| crystal | space group | system | theory | remark | result |
|---|---|---|---|---|---|
| Li2AgSn | F-43m | averaged over orientations, single crystal with fully diffuse surfaces | RPBE + a Boltzmann size-effect model | not checked against measurements; its bulk resistivity comes from a calculation that missed its lab check | ρ_film (5 nm, 295 K) 22.5 μΩ-cm; ρ_film (10 nm, 295 K) 16.8 μΩ-cm; ρ_film (20 nm, 295 K) 13.7 μΩ-cm; ρ_film (50 nm, 295 K) 11.9 μΩ-cm |
| amorphous Al₂O₃ network | - | reaction Al-O + H2S → Al-SH + H-O of one molecule with one Al-O bond, for one representative 1.77 Å Al–O bond, attacked Al coordinated by 5 O, leaving O by 3 Al, at 127° and 130° to the breaking bond | r2SCAN+rVV10 | a learned potential made the glass; other bonds change too; the molecule falls apart with no barrier; the attacked bond doesn't fully break; includes a lasting rearrangement of the glass | ΔE_ZPE for the reaction (starting from the free gas and the empty glass) 0.19 eV |